Simulation summary

formula & case & method & remark & result \\
\hline
bare Ru(0001) slab & (cyclopentadienyl)tris(dimethylamido)hafnium adsorbed on a full inhibitor layer of aniline (bound by aniline → C6H6N* + ½ H2; 1.9 per nm²), less one molecule per cell,, at a gas pressure of 10 Pa, in a 1.57 nm² simulation cell & transition-state theory on optB88-vdW//r2SCAN+rVV10 & not checked against measurements; with estimated vibrations & log₁₀ of the equilibrium fractional surface coverage of the undissociated molecule at 250 °C, reactions excluded -1.1 \\
amorphous InGaZnO4 (a-InGaZnO4) & Ga atom (with a share of the trapped electrons; neighbours O at 1.90, 1.91 and 1.95 Å; nearest metal In at 2.95 Å; 1.38 Å from the defect) at an O vacancy (charge 0; the missing O was bonded to 3 In and 1 Ga; nearest metals Ga at 1.4 Å, In at 1.9 Å, In at 2.2 Å, In at 2.6 Å and Ga at 3.4 Å) & r2SCAN ΔSCF & not checked against measurements; a learned potential made the glass & Ga 2p binding energy relative to the average for gallium in the defect-free film -0.10 eV \\